ωB97X-D3(BJ) predicts that the product adduct Pt(N(CH3)2)Cl(CO)2···Al(N(CH3)2)2Cl of the gas-phase ligand exchange between PtCl2(CO)2 and Al(N(CH3)2)3 (in the singlet electronic state) has an Al–Cl distance (bond formed in the reaction) of 2.15 Å and a Mayer bond order of the Al–Cl bond formed in the reaction of 1.05. ωB97X-D3(BJ) predicts that the homogeneous gas-phase protolytic reaction between AlHCl2 and H2 producing AlH2Cl and HCl has a distance between the Al and Cl atoms of the reacting bond in the first reactant of 2.08 Å, a Mayer bond order of the reacting Al-Cl bond in the first reactant of 1.23, a net charge on the Al atom in reactant 1 by Hirshfeld partitioning of 0.54 e, a H–H distance of the second reactant's reacting bond of 0.76 Å and a Mayer bond order of the reactive hydrogen–hydrogen bond in reactant 2 of 1.00. ωB97X-D3(BJ) predicts that the reactant complex of the gas-phase ligand exchange Ti(N(CH3)2)2Cl2 + Al(CH3)3 → Ti(N(CH3)2)2(CH3)Cl + Al(CH3)2Cl (singlet) has an Al–Cl distance (bond formed in the reaction) of 4.47 Å and a Mayer bond order of the Al–Cl bond formed in the reaction of 0.00.